Calculations on Ti2CoN2 (titanium cobalt nitride) [I4/mmm, #139] (fixed Hf2CoN2 cell) with HSE06 hybrid DFT yield a theoretical band gap E_g of 0.00 eV.

Calculations on the Sr-Ag-Tl compound Sr2AgTl [P21/m, #11] with WC (remark: doubtful: it relaxed to a cell whose proportions differ from the given one's by over 8%) yield an E_f of -0.36 eV atom⁻¹.

With GGA-PBEsol, we obtain for AgCu2Al [Pm] (+2.4% uniaxial strain along [010], other dimensions held) an average DOS within approximately ±0.2 eV of the Fermi level of 0.296 states/eV per atom and a uniaxial normal stress (compression negative) of 4.141 GPa.

Calculations on the Ta-Ir-Pt-Al compound Ta4IrPt3Al4 [Amm2, #38] (at 10 GPa) with GGA-PBEsol yield an atomic volume of 14.9 Å3/atom.

Calculations on ScICl [P1, #1] (biaxial ε_∥ = +0.75%, (001) plane) with DFT-LDA yield a theoretical band gap E_g of 0.00 eV.

Calculations on HfZrMo4O16 (hafnium zirconium molybdenum oxide) [C2, #5] with r2SCAN meta-GGA yield a threshold energy for strong absorption (10 per micrometer) of 3.698 eV, a refractive index at 589 nm of 2.418, an extinction coefficient κ (λ = 589 nm) of 0.000 and a refractive index at 193 nm of 2.069.

Calculations on CoPt7 [Fm-3m] (spins ferromagnetic) with HSE06 hybrid DFT yield an average DOS within approximately ±0.4 eV of the Fermi level of 0.575 states/eV per atom, a DOS spin polarization near E_F of -20.46 % and a maximum atom-resolved spin moment of 2.506 μ_B.

With GGA-PBEsol, we obtain for NbMoN2 (niobium molybdenum nitride) [P-3m1, #164] an average DOS within approximately ±0.2 eV of the Fermi level of 0.393 states/eV per atom and a ⟨v_F⟩ of 6.105 10⁵ m/s.

Calculations on CrBrI2 [Amm2] with rVV10 (remark: not the ground state) yield an atomic volume of 33.1 Å3/atom.

With GGA-PBEsol, we obtain for CrCo2Te4 (chromium cobalt telluride) [C2/m, #12] (fixed CrRh2Te4 cell) an average DOS within approximately ±0.2 eV of the Fermi level of 0.566 states/eV per atom, a DOS spin polarization near E_F of 40.72 % and a maximum atom-resolved spin moment of 2.994 μ_B.

Calculations on C4H10Se [P21, #4] (at 3 GPa) with rVV10 yield an effective mass of electrons of 1.03 m0.

Calculations on Ca2HgC3N6 [C2/m] with GGA-PBEsol yield an effective mass of electrons of 1.32 m0.

Calculations on H2V2O5 [C2/m, #12] (biaxial ε_∥ = -1.2%, (001) plane) with r2SCAN meta-GGA yield a distance from oxygen to the furthest atom in its first coordination sphere of 1.758 Å and an ε_⊥ (normal to the (001) plane) of 0.603 %.

Calculations on the Cd-Cu compound CdCu8 [I4/mmm, #139] with SevenNet-l3i5 (machine-learned potential) yield a compression modulus of 141 GPa.

With r2SCAN meta-GGA, we obtain for BaCaBiBr (barium calcium bismuth bromide) [R-3m, #166] (uniaxial strain ∥ [1-100]: -1.5%) a unit-cell parameter a of 5.253 Å, a cell length c of 39.43 Å, a calculated density of 4.879 g/cm3, an average nearest-neighbor distance of 3.226 Å, a min. Bi–1NN distance of 3.186 Å and a distance from bismuth to the furthest atom in its first coordination sphere of 3.749 Å.

Calculations on Zn2Ga3AlO8 (zinc gallium aluminum oxide) [R-3m, #166] with MACE-MPA-0+D3(BJ) (machine-learned potential) yield a C44 of 69.48 GPa, an isotropic Poisson ratio (VRH) of 0.309, a polycrystalline longitudinal elastic wave velocity v_l of 7.063 km s⁻¹, a transverse wave speed c_T in a polycrystalline solid of 3.713 km s⁻¹ and a Debye temperature from elastic constants of 567.2 K.